Q: What does r2SCAN meta-GGA give for the (111) facet of Ba17PbCr12S36 (C2) (remark: may be polar)?
A: The surface energy γ is 0.68 J m-2.

Q: What does r2SCAN meta-GGA give for the (111) facet of Ba2LaPaO6 (Fm-3m) (remark: perhaps lowered by a distortion)?
A: The surface energy γ is 0.81 J m-2.

Q: What does r2SCAN meta-GGA give for the (023) facet of Ti4ZnN2 (Cmcm)?
A: The surface energy γ is 2.17 J m-2.

Q: What does r2SCAN meta-GGA give for the (100) facet of CuInGeS4 (I-4)?
A: The surface energy γ is 0.47 J m-2.